Formula; Space group; System; Functional; Remark; Result
Cr4AuGaC2; P-6m2; neutral Cr vacancy (site 2 of 2), 32-atom cell; r2SCAN meta-GGA; doubtful; "spin polarization near the Fermi level 24.98 %; net spin magnetization integrated over the cell 10.3 Bohr magnetons; maximum local spin moment 2.128 Bohr magnetons"
Sc₅GeSe₅(100) surface; C2/m; slab thickness = 11.4 Å; DFT (PBEsol); -; calculated E_g 0.0 eV
LaScPt₂Zn(100) surface; I4̄m2; slab thickness = 8.1 Å; MS-B86bl; -; calculated E_g 0.0 eV
Sc₃Rh(010) surface; Pnma; slab thickness = 12.6 Å; PET-OMAD-S (machine-learned potential); -; surface formation energy 1.2 J/m^2
CuBC₄N₄; P4̄3m; Cr on the Cu site (Cr_{Cu}), 1/4 substitution; DFT (PBEsol); -; "net spin magnetization integrated over the cell 5 Bohr magnetons; maximum local spin moment 3.139 Bohr magnetons"
MgSc₃Fe₂(101) surface; P4/mmm; slab thickness = 11.9 Å; r2SCAN meta-GGA; -; work function 3.5 eV
ZrTiMo₂Si₄; Pmm2; neutral Si vacancy (V_{Si}) (next to 3 Mo, 6 Si, 2 Ti and 1 Zr), simulation box of 32 atoms; r2SCAN meta-GGA; -; "average displacement of first-nearest-neighbor atoms away from the defect site -0.016 Å; maximum host-atom displacement 0.359 Å"
In₆GaBi₂(110) surface; C2/m; slab thickness = 9.3 Å; HISS; -; work function 4.0 eV